Calculations on Rb$_{2}$CdThSe$_{4}$ (P2/m) with DFT-PBEsol yield a bulk modulus of 35 GPa.
With DFT-HSE06, we obtain for Mg$_{2}$Sc$_{6}$C (Fm$\bar{3}$m) a bulk modulus of 63 GPa.
With MACE-MPA-0 (machine-learned potential), we obtain for MoNb$_{2}$N$_{3}$ (P6$_{3}$/mmc) a bulk modulus of 323 GPa.
With DFT-PBEsol, we obtain for KC2S2 (I4/mmm) a bulk modulus of 10 GPa.
With SevenNet-l3i5+D3(BJ) (machine-learned potential), we obtain for Sn$_{4}$S$_{6}$TeSe (P1) a bulk modulus of 26 GPa.
With Stillinger-Weber (force field), we obtain for S1 Se1 Te1 Zn3 (Cc) a bulk modulus of 81 GPa.
Calculations on PtCuAg$_{2}$ (P4mm) with EAM (force field) (remark: doubtful: it relaxed to a cell whose proportions differ from the given one's by over 8%) yield a bulk modulus of 127 GPa.
Calculations on monoclinic ruthenium tetraphosphide with DFT-PBEsol yield a bulk modulus of 165 GPa.
Calculations on Ag$_{4}$Zn$_{2}$Si$_{2}$Se$_{7}$S (P1) with DFT-r2SCAN yield a bulk modulus of 57 GPa.
Calculations on BaIrNiCu (R3m) with PET-OMat-S (machine-learned potential) yield a bulk modulus of 75 GPa.
With DFT-r2SCAN, we obtain for ScIrSn (F$\bar{4}$3m) a bulk modulus of 127 GPa.
Calculations on YTiSe (P4/nmm) with DFT-PBEsol yield a bulk modulus of 84 GPa.
With PET-MAD-S 1.6 (machine-learned potential), we obtain for CdPbN2 (I-42d) a bulk modulus of 103 GPa.
With DFT-r2SCAN, we obtain for Y$_{2}$S$_{2}$Se (Immm) a bulk modulus of 55 GPa.
Calculations on Ga$_{3}$AlP$_{2}$Sb$_{2}$ (P3m1) with DFT-PBEsol yield a bulk modulus of 63 GPa.
With MACE-MPA-0 (machine-learned potential), we obtain for ZrNi$_{6}$Al (P4/mmm) a bulk modulus of 175 GPa.
Calculations on CaGeTeSe (P2/m) with DFT-PBEsol yield a bulk modulus of 51 GPa.
Calculations on Zn$_{7}$Se$_{4}$S$_{2}$Te (Cm) with Stillinger-Weber (force field) yield a bulk modulus of 78 GPa.
Calculations on MgLu$_{2}$GeO$_{6}$ (R3) with DFT-PBEsol yield a bulk modulus of 136 GPa.
With DFT-PBEsol, we obtain for Cs$_{3}$Rb$_{3}$Au$_{4}$I$_{2}$ (C2/m) a bulk modulus of 10 GPa.
Calculations on NbV$_{2}$Au$_{9}$ (P$\bar{3}$m1) with DFT-r2SCAN yield a bulk modulus of 147 GPa.
With DFT-PBEsol, we obtain for Hf$_{2}$PtNiGe$_{2}$ (R3m) a bulk modulus of 159 GPa.
Calculations on Ca$_{2}$OTe (P4/nmm) with DFT (LDA) yield a bulk modulus of 62 GPa.
With PET-OMat-S (machine-learned potential), we obtain for Mg$_{4}$CuZn (I422) a bulk modulus of 49 GPa.
Calculations on ordered Sn$_{0.4}$Ge$_{0.3}$Si$_{0.3}$ (R3m) with PET-OMAD-S (machine-learned potential) yield a bulk modulus of 56 GPa.
With PET-OMAD-S (machine-learned potential), we obtain for LiZrPdAl (F$\bar{4}$3m) a bulk modulus of 113 GPa.
With MACE-MPA-0 (machine-learned potential), we obtain for Cs$_{4}$RbCuO$_{2}$Te (P4/mmm) a bulk modulus of 20 GPa.
Calculations on InPS$_{2}$Se$_{2}$ (P1) with DFT-PBEsol yield a bulk modulus of 20 GPa.
Calculations on RbScPH (P6$_{3}$mc) with DFT-PBEsol yield a bulk modulus of 31 GPa.
Calculations on ordered HgS$_{0.25}$Te$_{0.75}$ (P3m1) with Stillinger-Weber (force field) yield a bulk modulus of 47 GPa.
Calculations on La$_{3}$CuAl$_{3}$Ge$_{2}$ (P$\bar{6}$2m) with DFT-PBEsol yield a bulk modulus of 76 GPa.
Calculations on CsRb2I3 (P-3m1) with DFT (LDA) yield a bulk modulus of 18 GPa.